Computed values

At the r2SCAN meta-GGA level, Co2NiP6Si3 in C2, no. 5 (8 GPa) shows a volume of 16 Å³ per atom.
At the r2SCAN meta-GGA level, Cs2Mg2SnTe4 in C2/m, no. 12 shows a volume of 39 Å³ per atom.
According to DFT-LDA, AgBaSc2Zn in I4mm, no. 107 has a volume of 25 Å³ per atom.
According to HSE06 hybrid DFT, AgHf2Pd in P4/mmm, no. 123 has a volume of 19 Å³ per atom.
According to vdW-DF2, AuCaZn3 in I4mm, no. 107 has a volume of 22 Å³ per atom.
At the PET-OMAD-S (machine-learned potential) level, Al3Cu2PdScZr2 in Amm2, no. 38 shows a volume of 17 Å³ per atom.
At the DFT (PBEsol) level, SnGe3 in P3m1 shows a volume of 26 Å³ per atom.
At the PET-OMat-S (machine-learned potential) level, As2In3KTe2 in P-4m2, no. 115 shows a volume of 37 Å³ per atom.